{"compound": "CaYAlO4", "space_group": "I4mm", "method": "r2SCAN shifted to the HSE06 gap", "onset of direct absorption at 1 per μm [eV]": 6.24, "calculated onset above band gap [eV]": 1.10, "onset of direct absorption at 10 per μm [eV]": 6.99, "direct absorption at 589 nm [per μm]": 0.00, "efficiency of an ideal solar cell 0.5 μm thick by direct absorption [%]": 0.0}
{"compound": "C13H18N6O", "space_group": "P-1", "method": "r2SCAN+rVV10 shifted to the HSE06 gap", "onset of direct absorption at 1 per μm [eV]": 3.91, "calculated onset above band gap [eV]": 0.01, "onset of direct absorption at 10 per μm [eV]": 4.21, "direct absorption at 589 nm [per μm]": 0.00, "efficiency of an ideal solar cell 0.5 μm thick by direct absorption [%]": 0.1}
{"compound": "lanthanum disilicate (La2Si2O7)", "space_group": "C2/m, #12", "method": "r2SCAN shifted to the HSE06 gap", "onset of direct absorption at 1 per μm [eV]": 6.80, "calculated onset above band gap [eV]": 0.58, "onset of direct absorption at 10 per μm [eV]": 6.96, "direct absorption at 589 nm [per μm]": 0.00, "efficiency of an ideal solar cell 0.5 μm thick by direct absorption [%]": 0.0}
{"compound": "Cs6Dy21S34Cl", "space_group": "C2/m", "method": "r2SCAN+rVV10 shifted to the HSE06 gap", "remark": "4f levels left out", "onset of direct absorption at 1 per μm [eV]": 3.18, "calculated onset above band gap [eV]": 0.43, "onset of direct absorption at 10 per μm [eV]": 3.61, "direct absorption at 589 nm [per μm]": 0.00, "efficiency of an ideal solar cell 0.5 μm thick by direct absorption [%]": 3.1}
{"compound": "Cu2TeCl6", "space_group": "R-3, #148", "method": "r2SCAN+rVV10 shifted to the HSE06 gap", "onset of direct absorption at 1 per μm [eV]": 2.79, "calculated onset above band gap [eV]": 0.19, "onset of direct absorption at 10 per μm [eV]": 2.88, "direct absorption at 589 nm [per μm]": 0.00, "efficiency of an ideal solar cell 0.5 μm thick by direct absorption [%]": 6.7}
{"compound": "YBiO2I2", "space_group": "P4mm", "method": "r2SCAN+rVV10 shifted to the HSE06 gap", "onset of direct absorption at 1 per μm [eV]": 3.14, "calculated onset above band gap [eV]": 0.49, "onset of direct absorption at 10 per μm [eV]": 4.11, "direct absorption at 589 nm [per μm]": 0.00, "efficiency of an ideal solar cell 0.5 μm thick by direct absorption [%]": 2.6}
{"compound": "NaTlTiF6", "space_group": "P312, #149", "method": "r2SCAN shifted to the HSE06 gap", "onset of direct absorption at 1 per μm [eV]": 5.10, "calculated onset above band gap [eV]": 0.13, "onset of direct absorption at 10 per μm [eV]": 5.25, "direct absorption at 589 nm [per μm]": 0.00, "efficiency of an ideal solar cell 0.5 μm thick by direct absorption [%]": 0.0}
{"compound": "Rb2NaReO4", "space_group": "I-4, #82", "method": "r2SCAN shifted to the HSE06 gap", "onset of direct absorption at 1 per μm [eV]": 3.14, "calculated onset above band gap [eV]": 0.21, "onset of direct absorption at 10 per μm [eV]": 3.26, "direct absorption at 589 nm [per μm]": 0.00, "efficiency of an ideal solar cell 0.5 μm thick by direct absorption [%]": 2.5}
{"compound": "(VO)2P2O7", "space_group": "Pbcn", "method": "r2SCAN+U shifted to the HSE06 gap", "onset of direct absorption at 1 per μm [eV]": 3.75, "calculated onset above band gap [eV]": 0.15, "onset of direct absorption at 10 per μm [eV]": 5.29, "direct absorption at 589 nm [per μm]": 0.00, "efficiency of an ideal solar cell 0.5 μm thick by direct absorption [%]": 0.4}
{"compound": "Ag3In2(PO4)3", "space_group": "C2/c, #15", "method": "r2SCAN shifted to the HSE06 gap", "onset of direct absorption at 1 per μm [eV]": 4.19, "calculated onset above band gap [eV]": 1.19, "onset of direct absorption at 10 per μm [eV]": 6.27, "direct absorption at 589 nm [per μm]": 0.00, "efficiency of an ideal solar cell 0.5 μm thick by direct absorption [%]": 0.4}
{"compound": "C15H12CdN4O4", "space_group": "P-1", "method": "r2SCAN+rVV10 shifted to the HSE06 gap", "onset of direct absorption at 1 per μm [eV]": 4.27, "calculated onset above band gap [eV]": 0.03, "onset of direct absorption at 10 per μm [eV]": 4.89, "direct absorption at 589 nm [per μm]": 0.00, "efficiency of an ideal solar cell 0.5 μm thick by direct absorption [%]": 0.0}
{"compound": "Na2TlBiBr6", "space_group": "R3, #146", "method": "r2SCAN+rVV10 shifted to the HSE06 gap", "onset of direct absorption at 1 per μm [eV]": 3.77, "calculated onset above band gap [eV]": 0.08, "onset of direct absorption at 10 per μm [eV]": 3.96, "direct absorption at 589 nm [per μm]": 0.00, "efficiency of an ideal solar cell 0.5 μm thick by direct absorption [%]": 0.3}
{"compound": "Ca4MgS5", "space_group": "Immm, #71", "method": "r2SCAN shifted to the HSE06 gap", "onset of direct absorption at 1 per μm [eV]": 4.40, "calculated onset above band gap [eV]": 0.87, "onset of direct absorption at 10 per μm [eV]": 4.57, "direct absorption at 589 nm [per μm]": 0.00, "efficiency of an ideal solar cell 0.5 μm thick by direct absorption [%]": 0.0}
{"compound": "KWO(P2O7)", "space_group": "P2_1/c, #14", "method": "r2SCAN+U shifted to the HSE06 gap", "onset of direct absorption at 1 per μm [eV]": 5.11, "calculated onset above band gap [eV]": 2.20, "onset of direct absorption at 10 per μm [eV]": 5.38, "direct absorption at 589 nm [per μm]": 0.00, "efficiency of an ideal solar cell 0.5 μm thick by direct absorption [%]": 1.2}
{"compound": "Ca2AgHgF8", "space_group": "P-1, #2", "method": "r2SCAN shifted to the HSE06 gap", "onset of direct absorption at 1 per μm [eV]": 3.09, "calculated onset above band gap [eV]": 0.02, "onset of direct absorption at 10 per μm [eV]": 4.77, "direct absorption at 589 nm [per μm]": 0.00, "efficiency of an ideal solar cell 0.5 μm thick by direct absorption [%]": 2.9}
{"compound": "C13HF9N2", "space_group": "P-1, #2", "method": "r2SCAN+rVV10 shifted to the HSE06 gap", "onset of direct absorption at 1 per μm [eV]": 4.00, "calculated onset above band gap [eV]": 0.01, "onset of direct absorption at 10 per μm [eV]": 4.00, "direct absorption at 589 nm [per μm]": 0.00, "efficiency of an ideal solar cell 0.5 μm thick by direct absorption [%]": 0.0}